formula  space group  case  theory  maximum long-time d-shell magnetic moment in the paramagnetic phase [μ_B]  max. instantaneous d moment [μ_B]
CrWMn2O8  C2/m  superlattice with a 2 + 2 repeat  PBEsol+DMFT  4.800  4.821
FeCo4Pt  Amm2  -  PBEsol+DMFT  2.019  2.493